DFT results

* Ga3ZnFe4 in R-3m, -2.4% [1-100] uniaxial strain: GGA-PBEsol density of states within about 0.2 eV of the Fermi level 1.187 states/eV per atom, spin polarisation near the Fermi level -73.99 %, largest spin moment on one atom 1.294 μB, uniaxial stress, positive in tension -5.136 GPa
* Pd7Ir in Fm-3m: HSE density of states within about 0.2 eV of the Fermi level 0.741 states/eV per atom
* La5As4Bi in R-3m: TPSS density of states within about 0.2 eV of the Fermi level 0.171 states/eV per atom
* Pd4Ca2As3Sb in P-4m2: r²SCAN+SOC density of states within about 0.2 eV of the Fermi level 0.469 states/eV per atom
* Ag3Re5 in Cmm2: HSE density of states within about 0.2 eV of the Fermi level 0.582 states/eV per atom
* Sn3Ni4Ti in I4/mmm: GGA-PBEsol density of states within about 0.2 eV of the Fermi level 0.450 states/eV per atom
* Cu2AgRu in P2/m, biaxial ε∥ = +3.6%, (001) plane: r²SCAN density of states within about 0.2 eV of the Fermi level 0.492 states/eV per atom, mean Fermi velocity 4.752 10⁵ m/s, energy relative to the unstrained cell 35.12 meV/atom, mean in-plane stress, positive in tension 10.50 GPa
* PbZn2Au in P4/mmm: SCAN density of states within about 0.2 eV of the Fermi level 0.344 states/eV per atom, mean Fermi velocity 10.41 10⁵ m/s